the reaction CCCC* → CCC* + C* on Rh(211) by harmonic transition-state theory on RPBE//rev-vdW-DF2 -> log10 of the forward rate constant in s⁻¹ (200 °C) 1.5, log10 of the forward rate constant in s⁻¹ (300 °C) 3.6, log10 of the forward rate constant in s⁻¹ (400 °C) 5.1, log10 of the backward rate constant in s⁻¹ (300 °C, per site at unit coverages) 0.4
reaction Mo(CH2CHCH2)Cp(CO)* → Mo(CH2CHCH2)(Cp)* + CO* on Mo(110) by harmonic transition-state theory on RPBE//rev-vdW-DF2 -> log10 of the forward rate constant in s⁻¹ (200 °C) 4.5, log10 of the forward rate constant in s⁻¹ (300 °C) 5.9, log10 of the forward rate constant in s⁻¹ (400 °C) 7.0, log10 of the backward rate constant in s⁻¹ (300 °C, per site at unit coverages) 6.6
the reaction H2* → 2 H* on Ir(111) precovered with 16.5 Si per nm², 1.03 nm² cell by harmonic transition-state theory on rev-vdW-DF2 (remark: this method missed its lab check on clean surfaces' barriers; the surface itself rearranges; the layer has a lower arrangement that the search missed; the layer is metastable) -> log10 of the forward rate constant in s⁻¹ (200 °C) 3.0, log10 of the forward rate constant in s⁻¹ (300 °C) 4.1, log10 of the forward rate constant in s⁻¹ (400 °C) 4.9
elementary step Ru(cyclo[CCHCHCHCHCH])(CHD)* → Ru(CHD)* + cyclo[CCHCHCHCHCH]* over Ru(10-11), chd: 1,3-cyclohexadiene by harmonic transition-state theory on r²SCAN+rVV10//rev-vdW-DF2 (remark: the same calculation in rev-vdW-DF2 missed its lab check on barriers) -> log10 of the forward rate constant in s⁻¹ (200 °C) 5.7, log10 of the forward rate constant in s⁻¹ (300 °C) 7.0, log10 of the forward rate constant in s⁻¹ (400 °C) 8.0, log10 of the backward rate constant in s⁻¹ (300 °C, per site at unit coverages) 4.6
the reaction Rh(C2H4)(Cp)* → Rh(C2H4)* + (Cp)* on Al/Rh-terminated RhAl(110) by harmonic transition-state theory on optB88-vdW//rev-vdW-DF2 (remark: the same calculation in rev-vdW-DF2 missed its lab check on barriers) -> log10 of the forward rate constant in s⁻¹ (200 °C) 10.9, log10 of the forward rate constant in s⁻¹ (300 °C) 11.4, log10 of the forward rate constant in s⁻¹ (400 °C) 11.8, log10 of the backward rate constant in s⁻¹ (300 °C, per site at unit coverages) 10.3
the reaction AlH3(N(CH3)3)* → AlH2(N(CH3)3)* + H* on Al/Sc-terminated Al3Sc(111) precovered with 6.9 Cl per nm², 1.16 nm² cell by harmonic transition-state theory on RPBE//rev-vdW-DF2 (remark: an adsorbed state may be short-lived; it may split as it lands; may be too fast, as any rise to the separated fragments isn't counted) -> log10 of the forward rate constant in s⁻¹ (200 °C) 10.4, log10 of the forward rate constant in s⁻¹ (300 °C) 10.9, log10 of the forward rate constant in s⁻¹ (400 °C) 11.2
CH3O(ads) → CH3(ads) + O(ads) on the Cu(111) surface by harmonic transition-state theory on r²SCAN+rVV10//rev-vdW-DF2 (remark: the same calculation in rev-vdW-DF2 missed its lab check on barriers) -> log10 of the forward rate constant in s⁻¹ (200 °C) -6.3, log10 of the forward rate constant in s⁻¹ (300 °C) -2.9, log10 of the forward rate constant in s⁻¹ (400 °C) -0.6, log10 of the backward rate constant in s⁻¹ (300 °C, per site at unit coverages) 0.0
SiH2N(CH3)2* fragmentation step giving N(CH3)2* + SiH2* on a NiSi(111) slab with an Ni/Si mixed termination by harmonic transition-state theory on optB88-vdW//rev-vdW-DF2 (remark: the same calculation in rev-vdW-DF2 missed its lab check on barriers) -> log10 of the forward rate constant in s⁻¹ (200 °C) 6.8, log10 of the forward rate constant in s⁻¹ (300 °C) 7.9, log10 of the forward rate constant in s⁻¹ (400 °C) 8.7, log10 of the backward rate constant in s⁻¹ (300 °C, per site at unit coverages) 6.2